First-principles data

r²SCAN gives an O atom (bonded to 2 Ga and 1 Zn; 2.71 Å from the defect) at an O vacancy holding one H (charge -1; as H on metal; the missing O was bonded to 2 Ga and 1 Zn; nearest metals Ga at 1.8 Å, Ga at 1.9 Å, Ga at 3.1 Å, Ga at 3.1 Å and Zn at 3.3 Å) in a-GaZnO (Ga:Zn = 2:1) (remark: not checked against measurements; a learned potential made the glass; metals trap two of the electrons; without the cell's charged background, about 0.2 eV higher per unit of positive charge; with the core hole its sign may differ) an O 1s BE shift (initial state only) vs. mean O BE of the defect-free film of 0.06 eV and an O 1s BE shift (initial state only, same atom, defective minus pristine) of 0.09 eV. r²SCAN gives an O atom (bonded to 2 Ga and 1 Zn; 3.88 Å from the defect) at interstitial H (charge -1; as a hydroxyl; nearest metals Zn at 2.4 Å, Zn at 2.5 Å, Zn at 2.5 Å, Ga at 2.5 Å and Zn at 2.9 Å) in amorphous mixed oxide of indium, gallium and zinc in the atomic proportions 1:1:2 (remark: not checked against measurements; a learned potential made the glass; it may ionize in a larger cell; metals trap two of the electrons, and in HSE06 such forms are almost never as stable as charge +1; without the cell's charged background, about 0.2 eV higher per unit of positive charge; with the core hole its sign may differ) an O 1s BE shift (initial state only) vs. mean O BE of the defect-free film of 0.54 eV and an O 1s BE shift (initial state only, same atom, defective minus pristine) of 0.01 eV. r²SCAN predicts that an O atom (bonded to 1 Ga and 2 Zn; 3.41 Å from the defect) at an O vacancy holding two H (charge +2; as one H on metal and a hydroxyl; the missing O was bonded to 2 Ga and 1 Zn; nearest metals Ga at 1.8 Å, Zn at 2.2 Å, Ga at 2.9 Å, Zn at 3.1 Å and Ga at 3.2 Å) in a-GaZnO (Ga:Zn = 1:1) (remark: not checked against measurements; a learned potential made the glass; without the cell's charged background, about 0.2 eV higher per unit of positive charge; with the core hole its sign may differ) has an O 1s BE shift (initial state only) vs. mean O BE of the defect-free film of -0.64 eV and an O 1s BE shift (initial state only, same atom, defective minus pristine) of 0.10 eV. r²SCAN predicts that an O atom (neighbours Zn at 1.91 Å (which has 4 O), Zn at 1.93 Å (4 O), In at 2.12 Å (4 O); 2.85 Å from the defect) at an O vacancy holding two H (charge 0; as two H on metals; the missing O was bonded to 2 In, 1 Ga and 1 Zn; nearest metals Zn at 2.1 Å, Ga at 2.1 Å, In at 2.2 Å, In at 2.3 Å and In at 3.4 Å) in amorphous mixed oxide of indium, gallium and zinc in the atomic proportions 5:1:3 (remark: not checked against measurements; a learned potential made the glass; with the core hole its sign may differ) has an O 1s BE shift (initial state only) vs. mean O BE of the defect-free film of -0.65 eV and an O 1s BE shift (initial state only, same atom, defective minus pristine) of -0.33 eV. r²SCAN predicts that an O atom (bonded to 2 Ga and 1 Zn; 3.41 Å from the defect) at an O vacancy (charge 0; the missing O was bonded to 2 Ga and 1 Zn; nearest metals Ga at 1.6 Å, Ga at 1.6 Å, Zn at 2.3 Å, Ga at 2.9 Å and Ga at 3.2 Å) in a-GaZnO (Ga:Zn = 5:1) (remark: not checked against measurements; a learned potential made the glass; with the core hole its sign may differ) has an O 1s BE shift (initial state only) vs. mean O BE of the defect-free film of 0.06 eV and an O 1s BE shift (initial state only, same atom, defective minus pristine) of 0.17 eV. r²SCAN predicts that an O atom (bonded to 3 Ga; 3.68 Å from the defect) (the lower in shift of 2 such) at an O vacancy holding two H (charge 0; as two H on metals; the missing O was bonded to 3 Ga; nearest metals Ga at 1.9 Å, Ga at 2.2 Å, Ga at 2.6 Å, Ga at 2.7 Å and Ga at 2.9 Å) in Ga₂O₃ in the amorphous phase (remark: not checked against measurements; a learned potential made the glass; with the core hole its sign may differ) has an O 1s BE shift (initial state only) vs. mean O BE of the defect-free film of 0.14 eV and an O 1s BE shift (initial state only, same atom, defective minus pristine) of 0.22 eV. r²SCAN predicts that an O atom (bonded to 1 In, 1 Ga and 1 Zn; 3.72 Å from the defect) at interstitial H (charge -1; as a hydroxyl; nearest metals In at 2.5 Å, In at 2.5 Å, Zn at 2.9 Å, In at 2.9 Å and Zn at 3.0 Å) in amorphous mixed oxide of indium, gallium and zinc in the atomic proportions 2:1:3 (remark: not checked against measurements; a learned potential made the glass; metals trap two of the electrons, and in HSE06 such forms are almost never as stable as charge +1; includes a lasting rearrangement of the glass; without the cell's charged background, about 0.2 eV higher per unit of positive charge; with the core hole its sign may differ) has an O 1s BE shift (initial state only) vs. mean O BE of the defect-free film of -0.20 eV and an O 1s BE shift (initial state only, same atom, defective minus pristine) of -0.21 eV. r²SCAN gives an O atom (bonded to 2 In and 2 Ga; 3.94 Å from the defect) at interstitial H (charge -1; as H on metal; nearest metals In at 1.7 Å, Ga at 2.6 Å, In at 2.8 Å, In at 3.0 Å and In at 3.4 Å) in a-InGaO (In:Ga = 2:1) (remark: not checked against measurements; a learned potential made the glass; usually not the lowest form at this charge; includes a lasting rearrangement of the glass; without the cell's charged background, about 0.2 eV higher per unit of positive charge; with the core hole its sign may differ) an O 1s BE shift (initial state only) vs. mean O BE of the defect-free film of 0.05 eV and an O 1s BE shift (initial state only, same atom, defective minus pristine) of 0.06 eV.